Simulation summary

K7Na8MoC16 (Pm); DFT-HSE06; calculated energy gap: 1.93 eV
Na2CdO2 (I4/mmm); G0W0 with spin-orbit coupling; calculated energy gap: 3.30 eV
LaBiO2Te (I4mm); G0W0 with spin-orbit coupling; calculated energy gap: 1.29 eV
SrBiMgSbO6 (R3); G0W0 with spin-orbit coupling; calculated energy gap: 4.46 eV